{"compound": "amorphous InGaZnO4", "system": "Zn atom (neighbours O at 1.95, 1.97 and 2.00 Å; H at 1.63 Å; nearest metal Ga at 2.83 Å; 1.63 Å from the defect) at an O vacancy holding two H (charge 0; as two H on metals; the missing O was bonded to 1 In, 1 Ga and 1 Zn; nearest metals Ga at 1.8 Å, Zn at 2.2 Å, In at 2.3 Å, Zn at 2.8 Å and Ga at 3.6 Å)", "method": "r2SCAN ΔSCF", "remark": "not checked against measurements; a learned potential made the glass; includes a lasting rearrangement of the glass", "core-level Zn 2p binding-energy shift (relative to its element's mean in the defect-free film) [eV]": 0.20}
{"compound": "amorphous In-Ga-Zn oxide (In:Ga:Zn = 5:1:6)", "system": "Zn atom (with a share of the trapped electrons; neighbours O at 1.97, 1.97 and 2.00 Å; nearest metal In at 2.56 Å; 2.48 Å from the defect) at an O vacancy holding one H (charge -1; as H on metal; the missing O was bonded to 2 In and 2 Zn; nearest metals Zn at 1.9 Å, In at 2.1 Å, In at 2.1 Å, Zn at 2.5 Å and In at 3.2 Å)", "method": "HSE06 ΔSCF on r2SCAN geometries", "remark": "not checked against measurements; a learned potential made the glass; it may ionize in a larger cell; metals trap two of the electrons, and in HSE06 such forms are almost never as stable as charge +1; without the cell's charged background, about 0.2 eV higher per unit of positive charge", "core-level Zn 2p binding-energy shift (relative to its element's mean in the defect-free film) [eV]": -0.07}
{"compound": "a-GaZnO (Ga:Zn = 1:1)", "system": "Zn atom (with a share of the trapped electrons; neighbours O at 1.99, 2.02 and 2.02 Å; nearest metal Ga at 2.62 Å; 1.97 Å from the defect) at an O vacancy holding one H (charge -1; as H on metal; the missing O was bonded to 1 Ga and 3 Zn; nearest metals Ga at 1.5 Å, Zn at 1.7 Å, Zn at 1.8 Å, Zn at 2.0 Å and Ga at 3.3 Å)", "method": "r2SCAN ΔSCF", "remark": "not checked against measurements; a learned potential made the glass; metals trap two of the electrons, and in HSE06 such forms are almost never as stable as charge +1; without the cell's charged background, about 0.2 eV higher per unit of positive charge", "core-level Zn 2p binding-energy shift (relative to its element's mean in the defect-free film) [eV]": 0.31}
{"compound": "amorphous InGaZnO_x (In/Ga/Zn molar ratio 1/1/2)", "system": "Zn atom (neighbours O at 1.91, 1.96 and 1.99 Å; H at 1.69 Å; nearest metal Zn at 2.87 Å; 1.69 Å from the defect) at interstitial H (charge -1; as H on metal; nearest metals Zn at 1.7 Å, Zn at 1.7 Å, Zn at 2.7 Å, In at 2.9 Å and Zn at 3.0 Å)", "method": "r2SCAN ΔSCF", "remark": "not checked against measurements; a learned potential made the glass; usually not the lowest form at this charge; without the cell's charged background, about 0.2 eV higher per unit of positive charge", "core-level Zn 2p binding-energy shift (relative to its element's mean in the defect-free film) [eV]": -0.09}
{"compound": "amorphous InGaZnO_x (In/Ga/Zn molar ratio 2/2/1)", "system": "Zn atom (neighbours O at 1.92, 1.99, 2.00 and 2.01 Å; nearest metal Zn at 2.91 Å), no defects, quench #7", "method": "HSE06 ΔSCF on r2SCAN geometries", "remark": "not checked against measurements; a learned potential made the glass", "core-level Zn 2p binding-energy shift (relative to its element's mean in the defect-free film) [eV]": -0.43}
{"compound": "amorphous InGaZnO_x (In/Ga/Zn molar ratio 10/1/1)", "system": "Zn atom (neighbours O at 1.99, 2.02, 2.06, 2.08 and 2.09 Å; nearest metal In at 2.92 Å), no defects, quench #4", "method": "HSE06 ΔSCF on r2SCAN geometries", "remark": "not checked against measurements; a learned potential made the glass", "core-level Zn 2p binding-energy shift (relative to its element's mean in the defect-free film) [eV]": -0.18}
{"compound": "amorphous In-Zn oxide (In:Zn = 1:1)", "system": "Zn atom (neighbours O at 1.95, 1.99 and 2.05 Å; H at 1.64 Å; nearest metal In at 2.87 Å; 1.64 Å from the defect) at interstitial H (charge -1; as H on metal; nearest metals Zn at 1.6 Å, In at 2.1 Å, In at 2.3 Å, Zn at 2.6 Å and Zn at 3.1 Å)", "method": "LAK ΔSCF on r2SCAN geometries", "remark": "not checked against measurements; a learned potential made the glass; usually not the lowest form at this charge; includes a lasting rearrangement of the glass; without the cell's charged background, about 0.2 eV higher per unit of positive charge", "core-level Zn 2p binding-energy shift (relative to its element's mean in the defect-free film) [eV]": 0.40}
{"compound": "amorphous InGaZnO_x (In/Ga/Zn molar ratio 1/3/6)", "system": "Zn atom (neighbours O at 1.93, 1.97 and 2.00 Å; H at 1.67 Å; nearest metal Zn at 2.80 Å; 1.67 Å from the defect) at interstitial H (charge -1; as H on metal; nearest metals Zn at 1.7 Å, In at 1.9 Å, Zn at 2.8 Å, Zn at 2.9 Å and Zn at 3.2 Å)", "method": "HSE06 ΔSCF on r2SCAN geometries", "remark": "not checked against measurements; a learned potential made the glass; usually not the lowest form at this charge; without the cell's charged background, about 0.2 eV higher per unit of positive charge", "core-level Zn 2p binding-energy shift (relative to its element's mean in the defect-free film) [eV]": 0.16}
{"compound": "amorphous InGaZnO_x (In/Ga/Zn molar ratio 4/1/1)", "system": "Zn atom (with a share of the trapped electrons; neighbours O at 1.88 and 1.94 Å; nearest metal In at 2.60 Å; 4.47 Å from the defect) at interstitial H (charge -1; as a hydroxyl; nearest metals Zn at 2.5 Å, In at 2.8 Å, In at 2.8 Å, Ga at 3.0 Å and Ga at 3.1 Å)", "method": "LAK ΔSCF on r2SCAN geometries", "remark": "not checked against measurements; a learned potential made the glass; it may ionize in a larger cell; metals trap two of the electrons, and in HSE06 such forms are almost never as stable as charge +1; without the cell's charged background, about 0.2 eV higher per unit of positive charge", "core-level Zn 2p binding-energy shift (relative to its element's mean in the defect-free film) [eV]": -0.12}
{"compound": "amorphous InGaZnO_x (In/Ga/Zn molar ratio 3/1/2)", "system": "nearest metal to an H on metal at interstitial H (charge -1)", "method": "r2SCAN ΔSCF", "remark": "not checked against measurements; a learned potential made the glass; without the cell's charged background, about 0.2 eV higher per unit of positive charge; some sites aren't minima in HSE06; some sites include a lasting rearrangement of the glass; most sites probably have a lower form", "core-level Zn 2p binding-energy shift (relative to its element's mean in the defect-free film, mean over the 4 sites where it's bonded to 3 O and 1 H) [eV]": -0.06, "core-level Zn 2p binding-energy shift (relative to its element's mean in the defect-free film, mean over the 6 sites where it's bonded to 4 O and 1 H) [eV]": 0.09}
{"compound": "amorphous Ga-Zn oxide (Ga:Zn = 1:2)", "system": "random atom, defect-free", "method": "r2SCAN ΔSCF", "remark": "not checked against measurements; a learned potential made the glass", "core-level Zn 2p binding-energy shift (relative to its element's mean in the defect-free film, lowest of 4 sites) [eV]": -0.04, "core-level Zn 2p binding-energy shift (relative to its element's mean in the defect-free film, highest of 4 sites) [eV]": 0.34, "scatter (1σ) of the core-level Zn 2p binding-energy shift (over 4 sites) [eV]": 0.17}
{"compound": "amorphous In-Zn oxide (In:Zn = 5:1)", "system": "Zn atom (neighbours O at 1.93, 1.94, 2.02 and 2.04 Å; nearest metal In at 3.08 Å), defect-free, quenched sample 1", "method": "LAK ΔSCF on r2SCAN geometries", "remark": "not checked against measurements; a learned potential made the glass", "core-level Zn 2p binding-energy shift (relative to its element's mean in the defect-free film) [eV]": 0.14}
{"compound": "wurtzite ZnO", "space_group": "P63mc", "system": "Ag on Zn's site next to S on O's site, charge -1, atom: Zn with 3 O at 1.97 to 1.98 Å and 1 S at 2.22 Å, 2.2 Å from the defect", "method": "r2SCAN ΔSCF", "remark": "such values missed their lab check, which had only other elements", "core-level Zn 2p binding-energy shift (relative to the perfect crystal) [eV]": -0.28, "initial-state part of the Zn 2p shift (relative to the perfect crystal) [eV]": 0.08, "final-state (screening) part of the Zn 2p shift (relative to the perfect crystal) [eV]": -0.36}
{"compound": "amorphous In-Zn oxide (In:Zn = 1:3)", "system": "Zn atom (neighbours O at 1.89, 1.92, 2.05 and 2.32 Å; nearest metal Zn at 2.83 Å; 2.7 Å from the defect) at an O vacancy (charge +2; the missing O was bonded to 1 In and 3 Zn; nearest metals Zn at 1.9 Å, In at 2.6 Å, Zn at 2.7 Å, Zn at 2.7 Å and Zn at 3.1 Å)", "method": "LAK ΔSCF on r2SCAN geometries", "remark": "not checked against measurements; a learned potential made the glass; without the cell's charged background, about 0.2 eV higher per unit of positive charge", "core-level Zn 2p binding-energy shift (relative to its element's mean in the defect-free film) [eV]": -0.04}
{"compound": "amorphous Al2O3 on amorphous In3GaZn2O8", "system": "Zn atom (bonded to 3 O at 1.94 to 2.00 Å and 1 In at 2.75 Å; 2.1 Å from the defect's centre; 1.5 Å into the amorphous In3GaZn2O8 from the interface) at an O vacancy with added 2 H (charge +2; 2.0 Å into the amorphous In3GaZn2O8 from the interface) in a stack", "method": "PBEsol ΔSCF on HSE06 geometries", "remark": "atoms' shifts narrowly missed their lab check; one small model of the interface; includes a wider rearrangement of the stack; the passivant doesn't stay bonded at the defect", "core-level Zn 2p binding-energy shift (relative to the mean line inside the amorphous In3GaZn2O8 without the defect) [eV]": 0.58, "initial-state part of the Zn 2p shift (relative to the mean line inside the amorphous In3GaZn2O8 without the defect) [eV]": 0.92, "final-state (screening) part of the Zn 2p shift (relative to the mean line inside the amorphous In3GaZn2O8 without the defect) [eV]": -0.34}
{"compound": "amorphous InGaZnO_x (In/Ga/Zn molar ratio 1/2/1)", "system": "Zn atom (neighbours O at 1.90, 1.95, 2.06 and 2.08 Å; nearest metal Ga at 2.73 Å), no defects, quench #4", "method": "LAK ΔSCF on r2SCAN geometries", "remark": "not checked against measurements; a learned potential made the glass", "core-level Zn 2p binding-energy shift (relative to its element's mean in the defect-free film) [eV]": 0.19}
{"compound": "amorphous In-Ga-Zn oxide (In:Ga:Zn = 1:3:2)", "system": "Zn atom (neighbours O at 1.94, 1.95, 1.95 and 2.06 Å; nearest metal Ga at 3.10 Å; 2.58 Å from the defect) at interstitial H (charge +1; as a hydroxyl; nearest metals Zn at 2.5 Å, In at 2.5 Å, Ga at 2.5 Å, Zn at 2.6 Å and In at 2.7 Å)", "method": "LAK ΔSCF on r2SCAN geometries", "remark": "not checked against measurements; a learned potential made the glass; without the cell's charged background, about 0.2 eV higher per unit of positive charge", "core-level Zn 2p binding-energy shift (relative to its element's mean in the defect-free film) [eV]": 0.14}
{"compound": "amorphous InGaZnO_x (In/Ga/Zn molar ratio 2/1/1)", "system": "Zn atom (neighbours O at 1.95, 2.03 and 2.05 Å; H at 1.65 Å; nearest metal Zn at 2.97 Å; 1.65 Å from the defect) at an O vacancy holding one H (charge +1; as H on metal; the missing O was bonded to 1 In, 1 Ga and 1 Zn; nearest metals Zn at 1.7 Å, In at 2.1 Å, Ga at 2.5 Å, Ga at 3.0 Å and Zn at 3.6 Å)", "method": "r2SCAN ΔSCF", "remark": "not checked against measurements; a learned potential made the glass; includes a lasting rearrangement of the glass; without the cell's charged background, about 0.2 eV higher per unit of positive charge", "core-level Zn 2p binding-energy shift (relative to its element's mean in the defect-free film) [eV]": 0.32}
{"compound": "a-GaZnO (Ga:Zn = 1:5)", "system": "Zn atom (with a share of the trapped electrons; neighbours O at 1.95, 2.09 and 2.10 Å; nearest metal Zn at 2.46 Å; 3.05 Å from the defect) at interstitial H (charge -1; as a hydroxyl; nearest metals Zn at 2.5 Å, Zn at 2.6 Å, Zn at 2.7 Å, Zn at 3.0 Å and Zn at 3.0 Å)", "method": "HSE06 ΔSCF on r2SCAN geometries", "remark": "not checked against measurements; a learned potential made the glass; it may ionize in a larger cell; metals trap two of the electrons, and in HSE06 such forms are almost never as stable as charge +1; without the cell's charged background, about 0.2 eV higher per unit of positive charge", "core-level Zn 2p binding-energy shift (relative to its element's mean in the defect-free film) [eV]": -1.08}
{"compound": "amorphous InGaZnO_x (In/Ga/Zn molar ratio 4/2/3)", "system": "random atom, no defects", "method": "LAK ΔSCF on r2SCAN geometries", "remark": "not checked against measurements; a learned potential made the glass", "core-level Zn 2p binding-energy shift (relative to its element's mean in the defect-free film, lowest of 12 sites) [eV]": -0.36, "core-level Zn 2p binding-energy shift (relative to its element's mean in the defect-free film, highest of 12 sites) [eV]": 0.82, "scatter (1σ) of the core-level Zn 2p binding-energy shift (over 12 sites) [eV]": 0.37}
{"compound": "a-InZnO (In:Zn = 2:1)", "system": "Zn atom (neighbours O at 1.85, 1.92, 2.01 and 2.48 Å; nearest metal Zn at 2.98 Å; 1.92 Å from the defect) at an O vacancy (charge +2; the missing O was bonded to 3 In and 1 Zn; nearest metals Zn at 1.9 Å, In at 2.3 Å, In at 2.6 Å, In at 2.7 Å and In at 3.2 Å)", "method": "LAK ΔSCF on r2SCAN geometries", "remark": "not checked against measurements; a learned potential made the glass; without the cell's charged background, about 0.2 eV higher per unit of positive charge", "core-level Zn 2p binding-energy shift (relative to its element's mean in the defect-free film) [eV]": 0.59}
{"compound": "amorphous HfO2 on amorphous In3GaZn2O8", "system": "Zn atom (bonded to 3 O at 1.87 to 2.06 Å and 1 N at 1.94 Å; bonded to the added N; 1.3 Å into the amorphous In3GaZn2O8 from the interface) at N on O's site with added H (charge +2; 1.6 Å into the amorphous In3GaZn2O8 from the interface) in a stack", "method": "HSE06 ΔSCF", "remark": "atoms' shifts narrowly missed their lab check; one small model of the interface; includes a wider rearrangement of the stack; a lower structure may be missing", "core-level Zn 2p binding-energy shift (relative to the mean line inside the amorphous In3GaZn2O8 without the defect) [eV]": -0.15}
{"compound": "amorphous In-Ga-Zn oxide (In:Ga:Zn = 2:1:2)", "system": "nearest metal to an H on metal at an O vacancy holding one H (charge +1)", "method": "LAK ΔSCF on r2SCAN geometries", "remark": "not checked against measurements; a learned potential made the glass; without the cell's charged background, about 0.2 eV higher per unit of positive charge; some sites include a lasting rearrangement of the glass", "core-level Zn 2p binding-energy shift (relative to its element's mean in the defect-free film, mean over 4 sites where that is Zn) [eV]": 0.42, "core-level Zn 2p binding-energy shift (relative to its element's mean in the defect-free film, lowest of 4 sites where that is Zn) [eV]": 0.02, "core-level Zn 2p binding-energy shift (relative to its element's mean in the defect-free film, highest of 4 sites where that is Zn) [eV]": 0.67}